{"formula": "NaEu₂O₃", "sg": "Immm", "xc": "DFT-r2SCAN", "magnetization M [μB/atom]": 2.17}
{"formula": "CdMn4O5", "sg": "I4/m", "xc": "r2SCAN+U", "magnetization M [μB/atom]": 0.00}
{"formula": "Ba2Pt3", "sg": "P63/mmc", "xc": "r2SCAN+rVV10", "magnetization M [μB/atom]": 0.00}
{"formula": "TaWS", "sg": "P4/nmm", "xc": "r2SCAN+rVV10", "magnetization M [μB/atom]": 0.00}
{"formula": "Cs₄CoSiO₆", "sg": "Amm2", "xc": "r2SCAN+U", "magnetization M [μB/atom]": 0.00}
{"formula": "Ga₂(HPO₃)₃", "sg": "Pm", "xc": "DFT-PBE", "magnetization M [μB/atom]": 0.00}
{"formula": "NaTl-type LiAl", "xc": "DFT-r2SCAN", "magnetization M [μB/atom]": 0.00}
{"formula": "W2OsB", "sg": "Pnma", "xc": "DFT-PBE", "magnetization M [μB/atom]": 0.00}
{"formula": "KLu₂PS₂", "sg": "R3̄m", "xc": "r2SCAN+rVV10", "magnetization M [μB/atom]": 0.00}
{"formula": "Li₃BO₃", "sg": "P2/c", "xc": "r2SCAN+rVV10", "magnetization M [μB/atom]": 0.00}
{"formula": "V₆WRe", "sg": "Pm3̄", "xc": "DFT-r2SCAN", "magnetization M [μB/atom]": 0.00}
{"formula": "KTlF₄", "sg": "I4₁/amd", "xc": "DFT-r2SCAN", "magnetization M [μB/atom]": 0.00}
{"formula": "Ca₃Mn₂Ni₇", "sg": "R3̄m", "xc": "DFT-r2SCAN", "magnetization M [μB/atom]": 0.84}
{"formula": "Sr₂Zr₂TeSe₅", "sg": "P2₁/m", "xc": "r2SCAN+D3", "magnetization M [μB/atom]": 0.00}
{"formula": "Lu₄Ni₃O₉", "sg": "P1̄", "xc": "DFT-r2SCAN", "remark": "the magnetic order is undecided", "magnetization M [μB/atom]": 0.12}
{"formula": "Lu₂Ir₃Si₅", "sg": "Ibam", "xc": "DFT-r2SCAN", "magnetization M [μB/atom]": 0.00}